harmonic transition-state theory on RPBE//rev-vdW-DF2 predicts that the reaction HfHCp(NH)Cl* → HfHCpCl* + NH* on Hf/N-terminated HfN(100) has a log10(k$_f$/s⁻¹) at 200 °C of -6.7, a log10(k$_f$/s⁻¹) at 300 °C of -3.3, a log10(k$_f$/s⁻¹) at 400 °C of -0.9 and a log₁₀(k_−1/s⁻¹), reverse step, per site with θ = 1 for each reacting adsorbate, T = 300 °C of 7.7.
harmonic transition-state theory on RPBE//rev-vdW-DF2 gives the reaction CH3CH2OH* → CH3CH2O* + H* on Ru(0001) precovered with 3.1 Me-amd per nm² (1.59 nm² cell, Me-amd: N,N'-dimethylacetamidinate) (remark: the reactant is unbound in this method, so this means little) a log10(k$_f$/s⁻¹) at 200 °C of 1.6, a log10(k$_f$/s⁻¹) at 300 °C of 3.4 and a log10(k$_f$/s⁻¹) at 400 °C of 4.7.
harmonic transition-state theory on rev-vdW-DF2 predicts that the reaction TaH(NH3)Cp2* → TaH(NH2)Cp2* + H* on N-terminated ε-TaN(10-11) (remark: this method missed its lab check on barriers; an adsorbate's ring lies on the surface, and has nearly left its metal) has a log10(k$_f$/s⁻¹) at 200 °C of 7.4, a log10(k$_f$/s⁻¹) at 300 °C of 8.3, a log10(k$_f$/s⁻¹) at 400 °C of 9.0 and a log₁₀(k_−1/s⁻¹), reverse step, per site with θ = 1 for each reacting adsorbate, T = 300 °C of -5.7.
harmonic transition-state theory on r²SCAN+rVV10//rev-vdW-DF2 gives Al(CH$_3$)$_3$* → Al(CH$_3$)$_2$* + CH$_3$* on (CH$_3$)$_3$CN-precovered Mo(110) (2.9 (CH$_3$)$_3$CN/nm²) (supercell area of 1.75 nm²) (remark: the same calculation in rev-vdW-DF2 missed its lab check on clean surfaces' barriers; an adsorbed state may be short-lived; may be too fast, as any rise to the separated fragments isn't counted) a log10(k$_f$/s⁻¹) at 200 °C of 10.7, a log10(k$_f$/s⁻¹) at 300 °C of 11.0 and a log10(k$_f$/s⁻¹) at 400 °C of 11.3.
harmonic transition-state theory on optB88-vdW//rev-vdW-DF2 gives Al(CH$_3$)$_2$Cl(ads) → Al(CH$_3$)$_2$(ads) + Cl(ads) on Al$_3$Ta(110) (Al termination, Ta precoverage 17.9 nm⁻²) (supercell area of 1.4 nm²) (remark: the same calculation in rev-vdW-DF2 missed its lab check on clean surfaces' barriers; a bond is so stretched that an adsorbate may be little more than its pieces; an adsorbed state may be short-lived; it may split as it lands; no saddle was found on the path; may be too fast, as any rise to the separated fragments isn't counted) a log10(k$_f$/s⁻¹) at 200 °C of 10.6, a log10(k$_f$/s⁻¹) at 300 °C of 11.2 and a log10(k$_f$/s⁻¹) at 400 °C of 11.6.
harmonic transition-state theory on RPBE//rev-vdW-DF2 gives the reaction Sc(Me-amd)Cp2* → ScCp2* + Me-amd* on Al/Sc-terminated Al3Sc(111) precovered with 2.0 (Cp) per nm² (2.03 nm² cell, Me-amd: N,N'-dimethylacetamidinate) (remark: the barrier may be too high, as the path starts above the reactants' lowest state; the layer rearranges into a higher form than its reference, and a lower one may exist; DFT didn't follow the whole path; may be too fast, as any rise to the separated fragments isn't counted; the reactant is unbound in this method, so this means little) a log10(k$_f$/s⁻¹) at 200 °C of -25.2, a log10(k$_f$/s⁻¹) at 300 °C of -19.0 and a log10(k$_f$/s⁻¹) at 400 °C of -14.7.
harmonic transition-state theory on RPBE//rev-vdW-DF2 predicts that the reaction CH3C* → CH2C* + H* on Al-terminated D023-ZrAl3(110) has a log10(k$_f$/s⁻¹) at 200 °C of 5.3, a log10(k$_f$/s⁻¹) at 300 °C of 6.5, a log10(k$_f$/s⁻¹) at 400 °C of 7.4 and a log₁₀(k_−1/s⁻¹), reverse step, per site with θ = 1 for each reacting adsorbate, T = 300 °C of 7.5.
harmonic transition-state theory on r²SCAN+rVV10//rev-vdW-DF2 predicts that the reaction Ni(CH2CHCH2)(Cp)* → Ni(Cp)* + CH2CHCH2* on Ni-terminated δ-Ni2Si(100) (axes b < a < c) precovered with 1.9 CH2CHCH2 per nm² (1.05 nm² cell) (remark: the same calculation in rev-vdW-DF2 missed its lab check on clean surfaces' barriers; the layer rearranges into a higher form than its reference, and a lower one may exist; an adsorbate's ring lies on the surface, and has nearly left its metal; no saddle was found on the path; may be too fast, as any rise to the separated fragments isn't counted) has a log10(k$_f$/s⁻¹) at 200 °C of 6.6, a log10(k$_f$/s⁻¹) at 300 °C of 8.0 and a log10(k$_f$/s⁻¹) at 400 °C of 9.0.